{"formula": "RaN2", "sg": "C2/c", "xc": "HSEsol", "lowest optical phonon at the zone centre (negative if imaginary) [cm⁻¹]": 66.39}